Calculated properties

At the r2SCAN level, Bi$_{2}$CaSn$_{2}$ (P6$_{3}$/mmc) shows a volume of 37.8 Å³/atom.